First-principles data

Al_Ga with added F near the a-HfO₂/a-InGaZnO₄ interface, 1.0 Å into the amorphous InGaZnO4 from interface 1 / DFT-HSE06 (remark: one site in one model; a metastable level; the glass itself may hold the carrier; the passivant doesn't stay bonded at the defect; includes a wider rearrangement of the stack; involves a charge at which the stack's own anions bond to each other; this method missed its lab check) / transition level above valence band of amorphous InGaZnO4 (+1/0): 2.41 eV
nitrogen substituting for oxygen near the interface of amorphous Al₂O₃ on amorphous InGaZnO₄, 2.7 Å into the amorphous InGaZnO4 from interface 2, at a site bonded to 1 Ga + 2 In + 1 Zn / DFT-HSE06 (remark: one site in one model; one charge is only metastable; the glass itself may hold the carrier; includes a wider rearrangement of the stack; this method missed its lab check) / transition level above valence band of amorphous InGaZnO4 (+1/0): 2.71 eV / transition level below conduction band of amorphous InGaZnO4 (+1/0): -0.08 eV / transition level above valence band of amorphous Al2O3 (+1/0): 2.60 eV / transition level below conduction band of amorphous Al2O3 (+1/0): 2.83 eV
N_O with added H near the a-SiO₂/a-InGaZnO₄ interface, 6.3 Å into the amorphous InGaZnO4 from interface 2 / TASK (remark: one site in one model; a metastable level in HSE06; includes a wider rearrangement of the stack; an unsure charge correction; the same calculation in HSE06 missed its lab check) / transition level above valence band of amorphous InGaZnO4 (+2/+1): 1.38 eV